With r2SCAN meta-GGA, we obtain for an O atom (neighbours Ga at 1.82 Å (which has 4 O), Ga at 1.86 Å (4 O), Zn at 2.02 Å (4 O); 2.41 Å from the defect) at an O vacancy (charge +2; the missing O was bonded to 3 Ga and 1 Zn; nearest metals Ga at 2.1 Å, Zn at 2.3 Å, Ga at 2.4 Å, Ga at 2.4 Å and Ga at 3.1 Å) in InGaZnO4 (amorphous, low density, 5.53 g/cm³) (remark: such values missed their lab check; a learned potential made the glass) a ¹⁷O quadrupolar coupling constant C_Q of 5.57 MHz and an EFG tensor asymmetry of 0.58. With r2SCAN meta-GGA, we obtain for an O atom (bonded to 3 Ga; 3.65 Å from the defect) at interstitial H (charge -1; as H on metal; nearest metals Ga at 1.7 Å, Ga at 1.8 Å, Ga at 2.6 Å, Ga at 3.2 Å and Ga at 3.4 Å) in amorphous Ga2O3 (remark: such values missed their lab check; a learned potential made the glass; usually not the lowest form at this charge) a ¹⁷O quadrupolar coupling constant C_Q of 3.92 MHz and an EFG tensor asymmetry of 0.40. Calculations on an O atom (bonded to 4 Zn; 3.46 Å from the defect) at an O vacancy (charge +2; the missing O was bonded to 4 Zn; nearest metals Zn at 2.0 Å, Zn at 2.1 Å, Zn at 2.2 Å, Zn at 2.8 Å and Zn at 3.3 Å) in amorphous multicomponent oxide with In, Ga and Zn cations in a mole ratio of 1:1:4 with HSE06 on r2SCAN geometries (remark: such values missed their lab check; a learned potential made the glass) yield a ¹⁷O quadrupolar coupling constant C_Q of -2.84 MHz. With HSE06 on r2SCAN geometries, we obtain for an O atom (bonded to 1 In, 1 Ga and 1 Zn at 1.83 to 2.07 Å) in amorphous In-Ga-Zn oxide (In:Ga:Zn = 1:1:2) (defect-free, quenched sample 5) (remark: such values missed their lab check; a learned potential made the glass) a ¹⁷O quadrupolar coupling constant C_Q of 5.95 MHz. With r2SCAN meta-GGA, we obtain for an O atom (bonded to 2 In and 1 Ga; to 3 In and 1 Ga without the defect; 2.52 Å from the defect) at an O vacancy holding one H (charge -1; as H on metal; the missing O was bonded to 2 In and 1 Ga; nearest metals In at 2.0 Å, In at 2.0 Å, In at 3.4 Å, In at 3.4 Å and In at 3.5 Å) in a-InGaO (In:Ga = 3:1) (remark: such values missed their lab check; a learned potential made the glass; metals trap two of the electrons, and in HSE06 such forms are almost never as stable as charge +1) a ¹⁷O quadrupolar coupling constant C_Q of 3.45 MHz and an EFG tensor asymmetry of 0.32. Calculations on an O atom (bonded to 1 In, 1 Ga and 1 Zn; 2.06 Å from the defect) at interstitial H (charge +1; as a hydroxyl; nearest metals Zn at 2.3 Å, Zn at 2.4 Å, Zn at 2.4 Å, In at 2.5 Å and Ga at 3.0 Å) in amorphous multicomponent oxide with In, Ga and Zn cations in a mole ratio of 4:2:3 with HSE06 on r2SCAN geometries (remark: such values missed their lab check; a learned potential made the glass) yield a ¹⁷O quadrupolar coupling constant C_Q of 4.80 MHz. With LAK on r2SCAN geometries, we obtain for an O atom (bonded to 1 In and 2 Ga; to 1 In and 3 Ga without the defect; 3.11 Å from the defect) at interstitial H (charge +1; as a hydroxyl; nearest metals In at 2.4 Å, In at 2.6 Å, Ga at 2.7 Å, In at 3.1 Å and In at 3.3 Å) in amorphous In-Ga-Zn oxide (In:Ga:Zn = 2:2:1) (remark: such values missed their lab check; a learned potential made the glass; includes a lasting rearrangement of the glass) a ¹⁷O quadrupolar coupling constant C_Q of 4.05 MHz. With HSE06 on r2SCAN geometries, we obtain for an O atom (bonded to 2 In, 1 Ga and 1 Zn; 3.82 Å from the defect) at interstitial H (charge -1; as a hydroxyl; nearest metals Zn at 2.1 Å, Zn at 2.3 Å, Ga at 2.3 Å, In at 2.7 Å and In at 3.0 Å) in amorphous multicomponent oxide with In, Ga and Zn cations in a mole ratio of 2:1:1 (remark: such values missed their lab check; a learned potential made the glass; it may ionize in a larger cell; metals trap two of the electrons, and in HSE06 such forms are almost never as stable as charge +1) a ¹⁷O quadrupolar coupling constant C_Q of 3.52 MHz. With r2SCAN with semicore states, we obtain for an O atom (bonded to 3 In and 1 Zn at 2.06 to 2.33 Å) in amorphous multicomponent oxide with In, Ga and Zn cations in a mole ratio of 4:1:1 (sample 2, generated by quenching, no defect introduced) (remark: such values missed their lab check; a learned potential made the glass) a ¹⁷O quadrupolar coupling constant C_Q of 2.46 MHz. Calculations on an O atom (bonded to 2 Ga and 1 Zn; 3.64 Å from the defect) at an O vacancy (charge 0; the missing O was bonded to 2 Ga and 1 Zn; nearest metals Ga at 1.6 Å, Ga at 1.8 Å, Zn at 2.5 Å, Ga at 3.0 Å and Ga at 3.3 Å) in a-GaZnO (Ga:Zn = 5:1) with LAK on r2SCAN geometries (remark: such values missed their lab check; a learned potential made the glass) yield a ¹⁷O quadrupolar coupling constant C_Q of 5.09 MHz. With LAK on r2SCAN geometries, we obtain for an O atom (bonded to 3 In and 1 Ga; 3.31 Å from the defect) at interstitial H (charge -1; as H on metal; nearest metals In at 1.8 Å, Ga at 2.1 Å, In at 2.3 Å, Ga at 3.3 Å and In at 3.4 Å) in amorphous In-Ga oxide (In:Ga = 1:1) (remark: such values missed their lab check; a learned potential made the glass; usually not the lowest form at this charge) a ¹⁷O quadrupolar coupling constant C_Q of 4.18 MHz. Calculations on an O atom (neighbours Ga at 1.88 Å (which has 4 O), Ga at 1.94 Å (4 O), In at 2.16 Å (5 O), Zn at 2.29 Å (4 O); 2.33 Å from the defect) at an O vacancy (charge +2; the missing O was bonded to 2 Ga and 1 Zn; nearest metals Zn at 2.2 Å, Ga at 2.3 Å, Ga at 2.3 Å, Ga at 3.0 Å and Ga at 3.2 Å) in amorphous In-Ga-Zn oxide (In:Ga:Zn = 1:2:1) with LAK on r2SCAN geometries (remark: such values missed their lab check; a learned potential made the glass) yield a ¹⁷O quadrupolar coupling constant C_Q of -3.63 MHz and an EFG tensor asymmetry of 0.53.